First-principles data

When potassium calcium bromide (Pnma) is calculated with r2SCAN + SOC, the valence-band spin splitting Δ_v is 0.00 meV, the valence-band spin-splitting coefficient α is 0.00 eV Å, the conduction-band spin splitting Δ_c is 0.00 meV and the conduction-band spin-splitting coefficient α is 0.00 eV Å.
We ran r2SCAN + SOC on Al2Te5 (aluminum telluride) (C2/m) and found that its valence-band spin splitting Δ_v is 0.00 meV, its valence-band spin-splitting coefficient α is 0.00 eV Å, its conduction-band spin splitting Δ_c is 0.00 meV and its conduction-band spin-splitting coefficient α is 0.00 eV Å.
We ran r2SCAN + SOC on Rb2LiBaCl5 (rubidium lithium barium chloride) (Cmc21) and found that its valence-band spin splitting Δ_v is 0.00 meV and its conduction-band spin splitting Δ_c is 0.00 meV.
When Ba3ScB9O18 (P63/m) is calculated with r2SCAN + SOC, the valence-band spin splitting Δ_v is 0.00 meV, the valence-band spin-splitting coefficient α is 0.00 eV Å, the conduction-band spin splitting Δ_c is 0.00 meV and the conduction-band spin-splitting coefficient α is 0.00 eV Å.
When CuInGeS4 (I-4) is calculated with r2SCAN + SOC, the valence-band spin splitting Δ_v is 0.00 meV, the valence-band spin-splitting coefficient α is 0.07 eV Å and the conduction-band spin splitting Δ_c is 0.00 meV.
When langasite-type lanthanum gallogermanate is calculated with r2SCAN + SOC, the valence-band spin splitting Δ_v is 7 meV, the valence-band spin-splitting coefficient α is 0.07 eV Å and the conduction-band spin splitting Δ_c is 0.00 meV.
We ran r2SCAN + SOC on C8H15B9O2Ru (P21) and found that its valence-band spin splitting Δ_v is 29 meV, its valence-band spin-splitting coefficient α is 0.19 eV Å and its conduction-band spin splitting Δ_c is 0.00 meV.
When Cd1 F6 Li1 Sb1 (P312) is calculated with r2SCAN + SOC, the valence-band spin splitting Δ_v is 2 meV, the conduction-band spin splitting Δ_c is 11 meV and the conduction-band spin-splitting coefficient α is 0.19 eV Å.
We ran r2SCAN + SOC on Ac1 Bi1 O1 S2 (P4/nmm) and found that its valence-band spin splitting Δ_v is 0.00 meV, its valence-band spin-splitting coefficient α is 0.00 eV Å, its conduction-band spin splitting Δ_c is 0.00 meV and its conduction-band spin-splitting coefficient α is 0.00 eV Å.
When CsTl2ZnCl5 (cesium thallium zinc chloride) (I4/mcm) is calculated with r2SCAN + SOC, the valence-band spin splitting Δ_v is 0.00 meV, the valence-band spin-splitting coefficient α is 0.00 eV Å, the conduction-band spin splitting Δ_c is 0.00 meV and the conduction-band spin-splitting coefficient α is 0.00 eV Å.
We ran r2SCAN + SOC on BaYCl5 (barium yttrium chloride) (C2/c) and found that its valence-band spin splitting Δ_v is 0.00 meV, its valence-band spin-splitting coefficient α is 0.00 eV Å, its conduction-band spin splitting Δ_c is 0.00 meV and its conduction-band spin-splitting coefficient α is 0.00 eV Å.
We ran r2SCAN + SOC on AgZnIrF6 (P-31c) and found that its valence-band spin splitting Δ_v is 0.00 meV, its valence-band spin-splitting coefficient α is 0.00 eV Å, its conduction-band spin splitting Δ_c is 0.00 meV and its conduction-band spin-splitting coefficient α is 0.00 eV Å.
We ran r2SCAN + SOC on C12H4F6 (C2/c) and found that its valence-band spin splitting Δ_v is 0.00 meV, its valence-band spin-splitting coefficient α is 0.00 eV Å, its conduction-band spin splitting Δ_c is 0.00 meV and its conduction-band spin-splitting coefficient α is 0.00 eV Å.
We ran r2SCAN + SOC on CsNaPbF6 (cesium sodium lead fluoride) (P312) and found that its valence-band spin splitting Δ_v is 43 meV and its conduction-band spin splitting Δ_c is 0.00 meV.
We ran r2SCAN + SOC on MgNb2O6 (P21/c) and found that its valence-band spin splitting Δ_v is 0.00 meV, its valence-band spin-splitting coefficient α is 0.00 eV Å, its conduction-band spin splitting Δ_c is 0.00 meV and its conduction-band spin-splitting coefficient α is 0.00 eV Å.
When Ag1 Bi2 Cu1 O2 S2 (P-4m2) is calculated with r2SCAN + SOC, the valence-band spin splitting Δ_v is 9 meV and the conduction-band spin splitting Δ_c is 0.00 meV.
We ran r2SCAN + SOC on K5TlBr6 (potassium thallium bromide) (C2/m) and found that its valence-band spin splitting Δ_v is 0.00 meV, its valence-band spin-splitting coefficient α is 0.00 eV Å, its conduction-band spin splitting Δ_c is 0.00 meV and its conduction-band spin-splitting coefficient α is 0.00 eV Å.
When C15H10F6S2 (P-1) is calculated with r2SCAN + SOC, the valence-band spin splitting Δ_v is 0.00 meV, the valence-band spin-splitting coefficient α is 0.00 eV Å, the conduction-band spin splitting Δ_c is 0.00 meV and the conduction-band spin-splitting coefficient α is 0.00 eV Å.
We ran r2SCAN + SOC on BaLaON (Pmc21) and found that its valence-band spin splitting Δ_v is 18 meV, its valence-band spin-splitting coefficient α is 0.07 eV Å and its conduction-band spin splitting Δ_c is 0.00 meV.
We ran r2SCAN + SOC on H4 K6 S1 (Cmcm) and found that its valence-band spin splitting Δ_v is 0.00 meV, its valence-band spin-splitting coefficient α is 0.00 eV Å, its conduction-band spin splitting Δ_c is 0.00 meV and its conduction-band spin-splitting coefficient α is 0.00 eV Å.
When Li3CuSe2 (Ibam) is calculated with r2SCAN + SOC, the valence-band spin splitting Δ_v is 0.00 meV, the valence-band spin-splitting coefficient α is 0.00 eV Å, the conduction-band spin splitting Δ_c is 0.00 meV and the conduction-band spin-splitting coefficient α is 0.00 eV Å.
We ran r2SCAN + SOC on Br4 I1 Tl1 (C2/c) and found that its valence-band spin splitting Δ_v is 0.00 meV, its valence-band spin-splitting coefficient α is 0.00 eV Å, its conduction-band spin splitting Δ_c is 0.00 meV and its conduction-band spin-splitting coefficient α is 0.00 eV Å.
When Sr3HfTi2O9 (P-3m1) is calculated with r2SCAN + SOC, the valence-band spin splitting Δ_v is 0.00 meV, the valence-band spin-splitting coefficient α is 0.00 eV Å, the conduction-band split-off energy is 0.057 eV, the conduction-band spin splitting Δ_c is 0.00 meV and the conduction-band spin-splitting coefficient α is 0.00 eV Å.
When CsNa2NpO5 (Immm) is calculated with r2SCAN + SOC, the valence-band spin splitting Δ_v is 0.00 meV, the valence-band spin-splitting coefficient α is 0.00 eV Å, the conduction-band spin splitting Δ_c is 0.00 meV and the conduction-band spin-splitting coefficient α is 0.00 eV Å.